DFT results

r²SCAN+rVV10 predicts that a gain peak (mostly the Si-O stretch of O bonded to In and Si) in the infrared difference spectrum (after less before, reacting groups only, field normal to the surface, 20 cm-1 line width) of the step In-O-H* + HfCl4 → In-O-HfCl3* + HCl (earlier: InMe3 binds at O-H and loses Me as CH4, then H2O replaces the grafted group's Me with OH, releasing CH4 (twice)) on hydroxylated α-cristobalite SiO$_2$(101) (single silanols, 4.9 OH/nm²) (1.6 nm² cell) (remark: such values missed their lab check in r2SCAN+rVV10; the product may have lower forms) has a ν̃_harm of 1064 1/cm.
r²SCAN+rVV10 gives the reaction Si-C + HCl → Si-Cl + H-C of one molecule with one Si-C bond in hydrogenated amorphous silicon carbide (SiC:H) with 42% H (modelled as Si40C44H60) (at one 1.9 Å bond picked for a low transition state, with the attacked Si bonded to 4 C, and the leaving C to 4 Si at angles of 84°, 104° and 136° to the bond, in the product) (remark: the glass is a bond-switching model) a partial charge of the attacked silicon from Bader analysis of 2.74 e, a QTAIM charge of the leaving C atom of -2.08 e, a partial charge (Bader) on the molecule's Cl of -0.75 e and a Bader charge q(H) of the transferred atom of 0.01 e.
HSE predicts that H$_{i}$-Hf$_{Y}$ in cubic yttrium oxide (charge -1, spin 1/2, on the Y site with 6 O at a mean 2.28 Å, about C1 symmetry, nucleus: Y with 6 O at 2.23 to 2.45 Å, with the most spin) (remark: hardly checked against measurements for such a metal; the orbital term is left out, and may be large; the isotropic part lacks core polarization) has a smallest-magnitude principal component of A(⁸⁹Y) of -30.7 MHz, an intermediate-magnitude principal value of the ⁸⁹Y hyperfine tensor of -32.0 MHz and a largest-magnitude principal value of the ⁸⁹Y hyperfine tensor of -42.5 MHz.
HSE gives Si$_{As}$-Si$_{As}$ in cubic gallium arsenide (in its lowest form at each charge) (remark: the pair may not be bound) a variation in defect formation energy with Fermi level at the top of the valence band, charge state -2, isotropic volume change of -1.5% of -3 meV, a variation in defect formation energy with Fermi level at the top of the valence band, charge state -2, isotropic volume change of +1.5% of -1 meV, a formation energy shift for q = -2 at E$_F$ = E$_V$ under -2% in-plane biaxial strain on (001), energetically preferred orientation of -171 meV, a formation energy shift for q = -2 at E$_F$ = E$_V$ under +2% in-plane biaxial strain on (001), energetically preferred orientation of -284 meV, a strain-induced shift in formation energy for the lowest-energy defect orientation, uniaxial stress along [110], -1% strain, q = -2, E$_F$ = E$_{VBM}$ of -120 meV and a strain-induced shift in formation energy for the lowest-energy defect orientation, uniaxial stress along [110], +1% strain, q = -2, E$_F$ = E$_{VBM}$ of -69 meV.
RPBE//rev-vdW-DF2 gives further Si atom added to Rh(211) with an existing Si coverage of 3.7 atoms nm⁻² (1.07 nm² cell) (remark: the same calculation in rev-vdW-DF2 missed its lab check on clean surfaces) a formation energy relative to SiH$_4$(g) and H$_2$(g) of -1.51 eV and a shift in adsorption energy vs. the clean surface (positive if weaker) of 0.55 eV.
LAK with a full core hole on r²SCAN geometries predicts that a random O atom in amorphous In-Ga-Zn oxide (In:Ga:Zn = 1:1:4) (defect-free) (remark: such values missed their lab check; a learned potential made the glass) has a mean O K-edge absorption onset over 48 sites (cross-section threshold 0.25 Mb, 1 eV broadening, calibrated to the measured ZnO peak) of 532.05 eV, an O K-edge XANES onset energy (minimum across 48 sites, 0.25 Mb cross-section criterion, 1 eV broadening, energy scale aligned with the measured ZnO peak) of 531.20 eV, a highest O K-edge XAS onset energy among 48 sites (at a cross section of 0.25 Mb, broadened by 1 eV, aligned to the experimental ZnO peak) of 532.94 eV, a site-to-site variation in the oxygen K-edge onset (1σ, 48 sites) of 0.41 eV, a photon energy at which the O K-edge cross-section first reaches 0.25 Mb, averaged over the 3 sites bonded to 2 Ga and 1 Zn (1 eV broadening, calibrated to the measured ZnO peak) of 532.70 eV and a photon energy at which the O K-edge cross-section first reaches 0.25 Mb, averaged over the 11 sites bonded to 1 Ga and 2 Zn (1 eV broadening, calibrated to the measured ZnO peak) of 532.11 eV.
ωB97M-V/SMD//B3LYP-D4 gives OH⁻-driven cleavage of the Si-O linkage of Si(OH)$_3$-OH in water (1 further explicit water, etchant at 1 mol/L, associative path) (remark: this method missed its lab check; with so few waters the barrier may be far off) a gas-phase electronic contribution to ΔG‡ at 25 °C of 19.9 kJ/mol, a solvation contribution to the Gibbs free energy of activation (implicit solvent, 25 °C) of 25.9 kJ/mol, a zero-point energy contribution to the Gibbs free energy of activation at 25 °C of -2.1 kJ/mol, a ΔH‡_thermal (25 °C, excl. ZPE) of -2.8 kJ/mol and a -TΔS term in the Gibbs free energy barrier at 25 °C of 7.0 kJ/mol.
RPBE//rev-vdW-DF2 gives Si$_2$Cl$_6$* → SiCl$_2$SiCl$_3$* + Cl* on Si-terminated NiSi$_2$(111) with 15.6 Si/nm² preadsorbed (1.15 nm² cell) (remark: it binds differently on the clean surface) a TS energy shift, covered minus clean surface, gas-referenced of 0.04 eV.